Computed values

Ge2 I7 Rb3 [I4/mmm] / r²SCAN+rVV10 / I 5p-band center vs. VBM (occupied states): -2.36 eV
Ba2 K2 Se6 U1 [C2/m] / r²SCAN+rVV10 / U 5f-band center vs. VBM (occupied states): -0.96 eV / occupation n_4p per Se atom: 4.8 / Se 4p-band center vs. VBM (occupied states): -1.34 eV
Cs1 S2 Sb1 [P21/c] / r²SCAN+rVV10 / S 3p-band center vs. VBM (occupied states): -1.94 eV
Br4 Cs2 I2 Pu1 [C2/m] / r²SCAN+U / I 5p-band center vs. VBM (occupied states): -0.84 eV / occupation n_4p per Br atom: 5.4 / Br 4p-band center vs. VBM (occupied states): -1.50 eV
Ag3 Te8 Y3 Zr1 [R-3m] / r²SCAN+rVV10 / Te 5s-band center vs. VBM (occupied states): -10.95 eV / occupation n_5p per Te atom: 4.7 / Te 5p-band center vs. VBM (occupied states): -2.51 eV
Li3 Pu2 S6 Ti1 [C2/m] / r²SCAN / S 3p-band center vs. VBM (occupied states): -3.37 eV
Cs4NpBr7 [C2/m] / r²SCAN+U / Br 4p-band center vs. VBM (occupied states): -1.95 eV
As4 Cs2 Ge1 Mg3 [C222] / r²SCAN+rVV10 / As 4s-band center vs. VBM (occupied states): -9.75 eV / occupation n_4p per As atom: 4.5 / As 4p-band center vs. VBM (occupied states): -1.63 eV
Rb4Sb2S5 [Cm] / r²SCAN+rVV10 / S 3p-band center vs. VBM (occupied states): -1.55 eV
Cu1 Hf1 Rb1 S1 Se2 [Cmcm] / r²SCAN / Se 4p-band center vs. VBM (occupied states): -3.07 eV / occupation n_3p per S atom: 4.9 / S 3p-band center vs. VBM (occupied states): -3.79 eV
Ag2 Pb1 S1 Se1 [I4cm] / r²SCAN+rVV10 / Se 4p-band center vs. VBM (occupied states): -2.46 eV / occupation n_3p per S atom: 4.9 / S 3p-band center vs. VBM (occupied states): -3.15 eV
Br3 Cl1 H2 U2 [P3m1] / r²SCAN+rVV10 / Br 4p-band center vs. VBM (occupied states): -4.54 eV / occupation n_3p per Cl atom: 5.3 / Cl 3p-band center vs. VBM (occupied states): -5.38 eV
Ce1 Cu1 Se2 [P21/c] / r²SCAN / Se 4p-band center vs. VBM (occupied states): -3.43 eV
In2 S1 Se2 [C2/m] / r²SCAN+rVV10 / S 3p-band center vs. VBM (occupied states): -2.25 eV
Ag1 Cl6 Tl1 Zn2 [C2/c] / r²SCAN+rVV10 / Zn 3d-band center vs. VBM (occupied states): -5.96 eV / occupation n_3p per Cl atom: 5.6 / Cl 3p-band center vs. VBM (occupied states): -2.54 eV
Ce1 Cs1 I4 [C2/c] / r²SCAN+U / I 5p-band center vs. VBM (occupied states): -1.48 eV
BaAu2SiTe4 [I222] / r²SCAN+rVV10 / Te 5s-band center vs. VBM (occupied states): -11.60 eV / occupation n_5p per Te atom: 4.6 / Te 5p-band center vs. VBM (occupied states): -3.10 eV
CuInSnSe4 [I-4] / r²SCAN+rVV10 / Sn 5s-band center vs. VBM (occupied states): -8.27 eV / occupation n_5p per Sn atom: 2.0 / occupation n_4p per Se atom: 4.5 / Se 4p-band center vs. VBM (occupied states): -3.01 eV
Am1 Br6 Cs2 Na1 [Fm-3m] / r²SCAN+rVV10 / Br 4p-band center vs. VBM (occupied states): -2.04 eV
As2 Cs3 In1 [Ibam] / r²SCAN+rVV10 / As 4s-band center vs. VBM (occupied states): -9.38 eV / occupation n_4p per As atom: 4.3 / As 4p-band center vs. VBM (occupied states): -1.07 eV
Mg3Ga2Cr12Se24 [I-4m2] / r²SCAN / Se 4p-band center vs. VBM (occupied states): -2.86 eV
Ca3 Ga1 Sb3 [Cmce] / r²SCAN+rVV10 / Sb 5p-band center vs. VBM (occupied states): -1.95 eV
Cs2 Se1 Te3 Y2 [P3m1] / r²SCAN+rVV10 / Te 5p-band center vs. VBM (occupied states): -1.67 eV / occupation n_4p per Se atom: 4.9 / Se 4p-band center vs. VBM (occupied states): -2.26 eV
Rb2WBr4Cl2 [C2/m] / r²SCAN+U+rVV10 / Cl 3p-band center vs. VBM (occupied states): -2.77 eV
KNa2SbI6 [R3] / r²SCAN+rVV10 / I 5p-band center vs. VBM (occupied states): -1.23 eV
GaPoBr [Pnnm] / r²SCAN+rVV10 / Br 4p-band center vs. VBM (occupied states): -2.37 eV
Mg1 Np1 Rb2 S4 [P2/m] / r²SCAN+rVV10 / S 3p-band center vs. VBM (occupied states): -1.88 eV
Cs1 Np1 S1 Se1 [P-3m1] / r²SCAN+rVV10 / Se 4p-band center vs. VBM (occupied states): -3.16 eV / occupation n_3p per S atom: 4.8 / S 3p-band center vs. VBM (occupied states): -3.42 eV
Ce1 K1 Se2 [R-3m] / r²SCAN+rVV10 / Se 4p-band center vs. VBM (occupied states): -2.65 eV
Bi2 Cl9 Rb3 [P321] / r²SCAN+rVV10 / Cl 3p-band center vs. VBM (occupied states): -2.01 eV
Cl6 In1 Rb1 Tl1 [P312] / r²SCAN+rVV10 / In 5s-band center vs. VBM (occupied states): -7.34 eV / occupation n_5p per In atom: 1.4 / occupation n_3p per Cl atom: 5.5 / Cl 3p-band center vs. VBM (occupied states): -2.74 eV
Br6 Cu1 I2 Tl1 [P-1] / r²SCAN+rVV10 / I 5p-band center vs. VBM (occupied states): -2.61 eV / occupation n_4p per Br atom: 5.3 / Br 4p-band center vs. VBM (occupied states): -2.53 eV